Calculated properties

[r2SCAN] RbTaTeO6 (space group P-31c): magnetization M = 0.0 μB/atom
[r2SCAN] Pt2NiGa (space group Fmmm): max. atomic moment = 0.68 μB, magnetisation μ0M = 0.18 T, Fermi-level spin polarization magnitude = 54 %, FM stabilisation energy against the most favourable competing order = 14 meV per magnetic atom
[r2SCAN] barium disilicate (space group P3121): D_calc = 3.95 g/cc, energy relative to competing phases = 83 meV/atom, E_coh = 6.29 eV per atom; vs lab value: BaSi2O5 (sanbornite, Pnma): density 3.712 g/cm³ (single crystal)
[r2SCAN] Ta13Fe2 (space group Pnnm): D_calc = 15.68 g/cc, energy relative to competing phases = 42 meV/atom, E_coh = 7.51 eV per atom, D(EF) = 0.73 per eV per atom
[r2SCAN] germanium(IV) oxide (space group Pbcn): modulus of rigidity (G) = 153 GPa, Young modulus = 380 GPa; vs lab value: GeO2 (amorphous, vitreous): Young's modulus 43.3 GPa (298 K); GeO2 (rutile, P42/mnm): shear modulus 150.9 GPa (293 K, Hill average of single-crystal elastic constants, ultrasonic pulse)
[r2SCAN] Cu8P2S5 (space group Pmn21): atomic volume = 15 Å³/atom
[r2SCAN] Ag9Au17Te (space group Imm2): modulus of rigidity (G) = 25 GPa, Young modulus = 70 GPa
[rev-vdW-DF2] tin ditelluride (space group P-3m1), (01-11) slab: surface energy = 0.4 J/m^2
[r2SCAN] Hf5ZrN5 (space group C2/m): ΔHf = -1.7 eV per atom
[DD-RSH-CAM] Na2CS3 (space group C2/c): calculated E_gap = 3.4 eV
[r2SCAN] PtTi4Te8 (space group P-3m1): D_calc = 6.94 g/cc, energy relative to competing phases = 78 meV/atom, E_coh = 4.01 eV per atom, D(EF) = 0.44 per eV per atom
[r2SCAN] Ti3CrC4 (space group R-3m): atomic volume = 10 Å³/atom
[r2SCAN] MgAl2Si10O24 (space group P1): modulus of rigidity (G) = 24 GPa, Young modulus = 58 GPa
[r2SCAN] rocksalt manganese mononitride (space group Fm-3m): modulus of rigidity (G) = 129 GPa, Young modulus = 320 GPa
[r2SCAN] Al2BN3 (space group Cmc21), (100) slab: ionisation energy = 6.3 eV
[r2SCAN] Er5Pd2Cu (space group I4/mcm): atomic volume = 24 Å³/atom